DFT results

compound, space group, theory, remark, E_form [eV atom⁻¹]
hexagonal Tl3I2Br, P-6m2, DFT-PBE, -, -0.8
orthorhombic SnGeSi2O8, Amm2, WC, doubtful: it includes the strain energy of another functional's geometry, -2.0